Calculated properties

crystal	symmetry	system	theory	remark	result
orthorhombic SnGaAg₆	Pmm2	+1.5% (001) biaxial strain	PET-MAD-S 1.6 (machine-learned potential)	-	average volume per atom 18 Å3/atom
trigonal Ba₃SeTe₂	P3m1	ordered P3m1 structure with 12% unlike-atom pairs	DFT (PBE)	doubtful: it includes the strain energy of another functional's geometry	ΔH_f -1.8 eV/atom